Cu4As6N12O (space group I-43m), at 12 GPa
functional: MS1
largest spin moment on one atom: 0.597 μB

Sr3NiN2O (space group P4/mmm), -0.75% biaxial strain in the (001) plane
functional: PBEsol+SOC
largest spin moment on one atom: 0.933 μB
largest orbital moment on one atom, in size: 0.015 μB

LaEuTi2O6 (space group P4/mmm, no. 123)
functional: HSE06
largest spin moment on one atom: 6.713 μB

Ta2VO6 (space group P4_2/mnm, no. 136), (100) plane strained biaxially by +2%, remaining dimensions unchanged
functional: GGA-PBEsol
remark: not the ground state
largest spin moment on one atom: 2.278 μB
energy relative to the unstrained cell: 11.46 meV/atom
mean in-plane stress, positive in tension: 8.405 GPa

CuNi2IO6 (space group R3)
functional: HISS
largest spin moment on one atom: 1.779 μB

MoSbF6 (space group R-3, no. 148), in the MoBiF6 lattice
functional: r2SCAN50
largest spin moment on one atom: 2.668 μB
median energy of the optical transitions: 14.25 eV

HfZrMoTiO8 (space group P222), -0.8% uniaxial strain along [010]
functional: vdW-DF-cx
largest spin moment on one atom: 1.476 μB

SrMnAs2 (space group I4/mmm, no. 139), under 1.5 GPa pressure
functional: HSE06
largest spin moment on one atom: 3.891 μB

Zn7CuO8 (space group P4/mmm, no. 123), +1% isotropic strain within the (110) plane
functional: HSE06
largest spin moment on one atom: 0.787 μB

Cs2NiF4 (space group I4/mmm)
functional: r2SCAN+rVV10
largest spin moment on one atom: 1.725 μB

Ca2VInAl2S8 (space group P-42m, no. 111)
functional: r2SCAN+rVV10
largest spin moment on one atom: 1.803 μB

LuMn4FeAl7 (space group Imm2, no. 44)
functional: GGA-PBE
largest spin moment on one atom: 1.840 μB